{"compound": "PtNiSb₄(110)", "space_group": "P2/m, no. 10", "system": "film 12.6 angstroms in thickness", "method": "r2SCAN meta-GGA", "DOS near EF (about ±0.2 eV) [states/eV per atom]": 0.278}
{"compound": "1T-HfTe₂", "system": "Mg substituting for Hf, x_Mg = 25%", "method": "DFT-LDA", "DOS near EF (about ±0.4 eV) [states/eV per atom]": 0.476}
{"compound": "ZnTa₂O₆", "space_group": "P4₂/mnm, no. 136", "system": "Te substituting for Ta, 1 out of 8", "method": "HSE06 hybrid DFT", "remark": "doubtful: a missing or small moment may come from starting with too little spin, or none", "computed widest DOS gap near the Fermi level EF [eV]": 2.331, "computed highest occupied to lowest unoccupied eigenvalue gap [eV]": 0.000, "net μ_spin per cell [μB]": 0.000, "largest single-site spin moment (m_max) [μB]": 0.000, "measured": "undoped ZnTa2O6 (Pbcn): band gap = 4.36 eV"}
{"compound": "GdVO₄", "system": "(100) surface slab, t ≈ 7 Å, outermost O atoms replaced with S", "method": "r2SCAN meta-GGA", "total magnetic moment per atom [μ_B/atom]": 1.17}
{"compound": "hafnon (HfSiO₄)", "system": "W substituting for Si, 1 out of 8", "method": "HSE06 hybrid DFT", "computed widest DOS gap near the Fermi level EF [eV]": 3.432, "computed highest occupied to lowest unoccupied eigenvalue gap [eV]": 2.290, "net μ_spin per cell [μB]": 2, "measured": "undoped HfSiO4 (amorphous): band gap = 6.0 eV"}
{"compound": "BiAlB₂O₆", "space_group": "C2, no. 5", "method": "DFT (PBEsol)", "remark": "doubtful: the cell and its end members may not have kept one structure", "enthalpy of mixing ΔH_mix from the C2 end members BiB₃O₆ and BiAl₃O₆ [meV atom⁻¹]": -26.31}
{"compound": "SbBO₃", "space_group": "P1̄, no. 2", "system": "2D sheet, 1 monolayer", "method": "HSE06+D3(BJ)", "computed minimum direct band gap [eV]": 5.177, "hole eff. mass (directional harmonic avg.) [m_e]": 0.863}
{"compound": "Ag₃BiSe₄", "space_group": "Pmn2₁, no. 31", "system": "Cl substituting for Se (site 1 of 3), 1 out of 16", "method": "DFT (PBEsol)", "DOS near EF (about ±0.4 eV) [states/eV per atom]": 0.572}
{"compound": "Pd₆MgIn", "space_group": "Cmmm, no. 65", "method": "DFT-LDA", "DOS near EF (about ±0.4 eV) [states/eV per atom]": 0.775}
{"compound": "Nb₅Ru₃(110)", "space_group": "P4/mmm, no. 123", "system": "film 9.0 angstroms in thickness", "method": "r2SCAN meta-GGA", "DOS near EF (about ±0.2 eV) [states/eV per atom]": 0.874}
{"compound": "InGaS₂(010)", "space_group": "P2₁/m, no. 11", "system": "film 11.0 angstroms in thickness", "method": "HSE06 hybrid DFT", "computed band gap [eV]": 1.78}
{"compound": "InGa2AlSe4", "space_group": "P3m1", "system": "Hg substituting for Al (next to 1 In and 3 Se), 1 in 6", "method": "r2SCAN+D3(BJ)", "energy of substitution [eV]": 1.44}
{"compound": "In₂Al₂NP₃(112̄0)", "space_group": "P3m1, no. 156", "system": "film 7.7 angstroms in thickness", "method": "DFT (PBEsol)", "specific surface energy [J m-2]": 0.69}
{"compound": "Bi₂InO₄F", "space_group": "C2/m, no. 12", "method": "SevenNet-l3i5 (machine-learned potential)", "ΔHf [eV atom⁻¹]": -1.53}
{"compound": "Zr₂TiGe₂", "space_group": "P4/mbm, no. 127", "method": "r2SCAN+SOC", "average volume per atom [Å³ per atom]": 18.5}
{"compound": "Nb₆Ru₇(101̄1)", "space_group": "R3̄m, no. 166", "system": "film 4.4 angstroms in thickness", "method": "HSE06 hybrid DFT", "remark": "doubtful: it includes the strain energy of another functional's geometry", "specific surface energy [J m-2]": 2.61}
{"compound": "CsNa2H3", "space_group": "Immm", "system": "(100) surface, 8.2 Å film", "method": "DFT (PBEsol)", "specific surface energy [J m-2]": 0.28}
{"compound": "Ti₂TaAl₃", "space_group": "Cmmm, no. 65", "method": "PET-OMAD-S (machine-learned potential)", "ΔHf [eV atom⁻¹]": -0.36}
{"compound": "Mg₃Y₃Hg₃TlIn₂", "space_group": "Imm2, no. 44", "method": "DFT-LDA", "DOS near EF (about ±0.4 eV) [states/eV per atom]": 0.330}
{"compound": "SnSbO₂Cl", "space_group": "Cmcm, no. 63", "method": "r2SCAN meta-GGA", "electron band mass [m_e]": 0.32}
{"compound": "WNi5PtCu5", "space_group": "Cm", "method": "EAM (force field)", "remark": "doubtful: it relaxed to a cell whose proportions differ from the given one's by over 8%", "average volume per atom [Å³ per atom]": 11.7}
{"compound": "La8As5P", "space_group": "I-4", "system": "Zr substituting for La (9-fold site), 1 in 16", "method": "PET-OMat-S (machine-learned potential)", "energy of substitution [eV]": 1.17}
{"compound": "CsPbBr3", "space_group": "Cmcm", "system": "Cl substituting for Br (4-fold site), 1 in 18", "method": "r2SCAN meta-GGA", "energy of substitution [eV]": -0.27}
{"compound": "MgHgS2", "space_group": "Pmn21", "method": "r2SCAN meta-GGA", "average volume per atom [Å³ per atom]": 24.2}
{"compound": "MoCu", "space_group": "P4/mmm, no. 123", "system": "Nb substituting for Mo, 1 out of 16", "method": "r2SCAN+rVV10", "DOS near EF (about ±0.4 eV) [states/eV per atom]": 0.668}
{"compound": "ZrCuGa", "space_group": "P6̄m2, no. 187", "method": "r2SCAN meta-GGA", "DOS near EF (about ±0.2 eV) [states/eV per atom]": 0.282}
{"compound": "Zn3Al2S5Se", "space_group": "R3", "method": "r2SCAN meta-GGA", "unit-cell edge length a [Å]": 6.631, "lattice parameter c [Å]": 18.37}
{"compound": "Nb5Te4", "space_group": "I4/m", "system": "W substituting for Nb (7-fold site), 1 in 15", "method": "DFT (PBEsol)", "unit-cell edge length a [Å]": 10.26, "lattice parameter c [Å]": 3.628, "average distance from the impurity site to the 7 nearest atoms [Å]": 2.802, "change in average atomic volume [%]": -0.300}
{"compound": "CoSO₄", "space_group": "Pnma, no. 62", "system": "N substituting for O (3-fold site), 1 out of 32", "method": "HSE06 hybrid DFT", "remark": "not the ground state", "computed highest occupied to lowest unoccupied eigenvalue gap [eV]": 2.102, "net μ_spin per cell [μB]": 25, "largest single-site spin moment (m_max) [μB]": 2.767}
{"compound": "Al₅P₂Sb₃", "space_group": "I4̄m2, no. 119", "method": "SevenNet-l3i5 (machine-learned potential)", "remark": "without LO-TO splitting", "ω_max(Γ) [cm⁻¹]": 367}
{"compound": "Ba2NiF6", "system": "(0001) film, about 9 Å thick (on the ordered crystal's own axes), with Ca for the outermost Ba", "method": "HISS", "total magnetic moment per atom [μ_B/atom]": 0.22}
{"compound": "CaRhBi₂(100)", "space_group": "P4/nmm, no. 129", "system": "film 9.0 angstroms in thickness", "method": "DFT-LDA", "DOS near EF (about ±0.2 eV) [states/eV per atom]": 0.356}